DFT results

ωB97X-D3(BJ) gives gaseous OMCTS⁺ (doublet, cation of: octamethylcyclotetrasiloxane) a minimum stockholder (Hirshfeld) spin population summed over the atoms of one CH$_3$ group of 0.00, a highest Hirshfeld spin density on any one CH$_3$ group of 0.65, a lowest Hirshfeld spin population on a single Si atom of 0.00, a maximum Hirshfeld spin population on a single Si atom of 0.13, a lowest Hirshfeld spin population on a single O atom of 0.00 and a maximum Hirshfeld spin population on a single O atom of 0.06. ωB97X-D3(BJ) gives gaseous Hdmap⁺ (doublet, cation of: 1-dimethylamino-2-propanol) a minimum stockholder (Hirshfeld) spin population summed over the atoms of one CH$_3$ group of 0.01, a highest Hirshfeld spin density on any one CH$_3$ group of 0.11, a Hirshfeld group spin population ρ$_{spin}$(CH) of 0.05, a Hirshfeld group spin population ρ$_{spin}$(OH) of 0.01, a Hirshfeld group spin population ρ$_{spin}$(CH$_2$) of 0.06 and an unpaired spin population on nitrogen from Hirshfeld analysis of 0.64.